First-principles data

Ca2NiIr3Si4 (P-4m2, #115) | DFT-r2SCAN | zz component of the Ca electric-field-gradient tensor in its principal axis system 1.70 ×10²¹ V/m² | ηQ(Ca) 0.20 | Ca NQCC (absolute value) 1.68 MHz | position of the highest-frequency peak in the calcium NQR spectrum 0.358 MHz | zz component of the Ni electric-field-gradient tensor in its principal axis system -0.77 ×10²¹ V/m² | ηQ(Ni) 0.00
ordered RbBr0.8Cl0.2 (I4/mmm, #139) | r2SCAN+rVV10 | electron density-of-states effective mass 0.39 mₑ | NC (300 K) 6.1e+18 cm^-3 | energy offset of the second conduction band from the first 0.54 eV | effective hole mass 3.2 mₑ | density of states effective mass of holes 5.3 mₑ | VB effective density of states at 300 K 3.1e+20 cm^-3
KTcCl5 (P-1, #2) | r2SCAN+rVV10 | nearest-neighbour bond length d(Tc–Cl) 2.33 Å | nearest-neighbour bond length d(K–Cl) 3.23 Å
Sr2Ag2Sn (P4/mbm, #127) | DFT-r2SCAN | Re εr at 633 nm wavelength -6.8 | imaginary part of the relative permittivity at 633 nm 13